crystal, symmetry, method, electronic DOS in a window of about ±0.4 eV centered on the Fermi energy [states/eV per atom]
orthorhombic ordered Ti₂Zn₀.₅Cd₀.₅, Pmmn, DFT (r2SCAN), 0.758